Calculated properties

## cubic spinel Ge₂N₄Si, (001) in-plane biaxial strain of -2.25%
PBEsol results
E(ε) − E(0): 15.54 meV atom⁻¹
mean in-plane stress σ∥ (positive = tensile): -12.02 GPa